First-principles data

crystal  system  theory  remark  solute segregation energy from its most stable site in bulk Rh to the most favourable segregation site (negative for exothermic segregation) [eV]
Si in fcc Rh (at the Σ5 (001) twist GB)  solute concentration per unit boundary area: 1.38 nm⁻²  RPBE  the same calculation in r2SCAN missed its lab check  -0.54